Simulation summary

HSE06 hybrid DFT gives an O vacancy with 2 F added, near the interface between amorphous SiO2 and the amorphous InGaZnO4 beneath it (model 2) (1.7 Å deep in a-SiO2, measured from interface 1) (remark: one site in one model; includes a wider rearrangement of the stack; not checked against measurements) a binding energy of 2 F relative to free atoms (positive = bound), with the Fermi level at the valence band maximum of amorphous InGaZnO4 of 7.08 eV and an E_bind(2 F) referenced to free atoms, positive for binding, at EF = midgap of a-InGaZnO4 of 9.70 eV. HISS predicts that O vacancy with 2 added F atoms near the amorphous Al2O3/amorphous InGaZn4O7 interface (0.2 Å deep in a-InGaZn4O7, measured from interface 2) (remark: one site in one model; not checked against measurements) has a total energy gain from adding 2 free F atoms, charge state 0 throughout of 10.05 eV and an Eb relative to 2 free F atoms (positive if bound), EF at the CBM of a-InGaZn4O7 of 10.05 eV.